Within LAK, tetragonal AgPd5P [P4/mmm] (remark: not checked against measurements) is found to have a ballistic-limit conductance per cross-sectional area, current crossing the (001) plane of 0.577 ×10¹⁵ S/m², a ballistic-limit conductance per cross-sectional area, current crossing the (100) plane of 0.519 ×10¹⁵ S/m², a ballistic-limit conductance per cross-sectional area, current crossing the (110) plane of 0.557 ×10¹⁵ S/m², a ballistic-limit conductance per cross-sectional area, current crossing the (101) plane of 0.545 ×10¹⁵ S/m², a ballistic-limit conductance per cross-sectional area, current crossing the (111) plane of 0.555 ×10¹⁵ S/m² and a mean ballistic G/A, averaged over all planes of 0.553 ×10¹⁵ S/m².
Within r2SCAN meta-GGA, orthorhombic Sr2LiGe3 [Fddd] (structure optimized with r2SCAN, axes chosen so that c > b > a) (remark: its Fermi surface is small, so slight doping could change this greatly) is found to have a ballistic-limit conductance per cross-sectional area, current crossing the (111) plane of 0.0431 ×10¹⁵ S/m².
Within HSE06 hybrid DFT, tetragonal GaPt5P [P4/mmm] (r2SCAN-relaxed structure) (remark: the lattice has imaginary phonons at 295 K in one or more functionals) is found to have a ballistic-limit conductance per cross-sectional area, current crossing the (001) plane of 0.189 ×10¹⁵ S/m², a ballistic-limit conductance per cross-sectional area, current crossing the (100) plane of 0.160 ×10¹⁵ S/m², a ballistic-limit conductance per cross-sectional area, current crossing the (110) plane of 0.161 ×10¹⁵ S/m², a ballistic-limit conductance per cross-sectional area, current crossing the (101) plane of 0.172 ×10¹⁵ S/m² and a ballistic-limit conductance per cross-sectional area, current crossing the (111) plane of 0.167 ×10¹⁵ S/m².
orthorhombic In2RhLa [Cmcm] (structure optimized with r2SCAN, axes chosen so that b > c > a) was studied in DFT (PBEsol), where its ballistic-limit conductance per cross-sectional area, current crossing the (111) plane equals 0.381 ×10¹⁵ S/m².